We ran phonons alone in r²SCAN, at 300 K on Al2 Cu1 Dy1 Zn1 (I4mm, #107) and found that its r2SCAN electron mean free path at 300 K is 12.6 nm.
When B1 Be1 C1 Hf1 (P-3m1, #164) is calculated with phonons alone in r²SCAN, at 300 K, the r2SCAN electron mean free path at 300 K is 8.1 nm.
We ran phonons alone in r²SCAN, at 300 K on Ca12 N1 (P-3m1, #164) and found that its r2SCAN electron mean free path at 300 K is 12.9 nm.
When Bi2 Hf1 Nb1 (Amm2, #38) is calculated with phonons alone in r²SCAN, at 300 K, the r2SCAN electron mean free path at 300 K is 4.8 nm.
We ran phonons alone in r²SCAN, at 300 K on C1 Hf4 N3 (I4/mmm, #139) and found that its r2SCAN electron mean free path at 300 K is 7.7 nm.
When C1 N1 Sc1 Zr1 (R3m, #160) is calculated with phonons alone in r²SCAN, at 300 K, the r2SCAN electron mean free path at 300 K is 13.3 nm.
When Al7 C2 Ti3 (P-3m1, #164) is calculated with phonons alone in r²SCAN, at 300 K, the r2SCAN electron mean free path at 300 K is 9.5 nm.
When Ag1 O3 Sr2 (Immm, #71) is calculated with phonons alone in r²SCAN, at 300 K, the r2SCAN electron mean free path at 300 K is 11.5 nm.
When CaYAlSi2 (Pnma) is calculated with phonons alone in r²SCAN, at 300 K, the r2SCAN electron mean free path at 300 K is 12.5 nm.
When Bi1 I2 Pm2 (R-3m, #166) is calculated with phonons alone in r²SCAN, at 300 K, the r2SCAN electron mean free path at 300 K is 7.3 nm.
When Al4 Cu1 Sc1 (P4/mmm, #123) is calculated with phonons alone in r²SCAN, at 300 K, the r2SCAN electron mean free path at 300 K is 17.6 nm.
When Cu1 Ge1 H2 Tb1 (P6_3/mmc, #194) is calculated with phonons alone in r²SCAN, at 300 K, the r2SCAN electron mean free path at 300 K is 44.4 nm.
When B4 Os3 Re1 (P-6m2, #187) is calculated with phonons alone in r²SCAN, at 300 K, the r2SCAN electron mean free path at 300 K is 13.2 nm.
When K2 O2 Y1 (P-3m1, #164) is calculated with phonons alone in r²SCAN, at 300 K, the r2SCAN electron mean free path at 300 K is 133.8 nm.
We ran phonons alone in r²SCAN, at 300 K on PrNi2AlSi2 (Cmmm) and found that its r2SCAN electron mean free path at 300 K is 10.1 nm.
When B3 Be1 Th1 (P4/mbm, #127) is calculated with phonons alone in r²SCAN, at 300 K, the r2SCAN electron mean free path at 300 K is 17.1 nm.